First-principles data

| Formula | Case | Functional | Remark | Br 3d5/2 BE shift, initial-state part (adsorbate-free surface WF added, reference: Br bonded to Si in gas-phase SiBr4) [eV] |
|---|---|---|---|---|
| bare TiN (100) substrate | Br atom (in Br3Si; bonded to Si) of reacted SiBr4 (split into Br3Si (on Ti) and Br (on Ti)), coverage 0.86 × 10¹⁴ cm⁻² | r2SCAN ΔSCF on r2SCAN+rVV10 geometries | not checked against measurements; other products may be lower | -2.16 |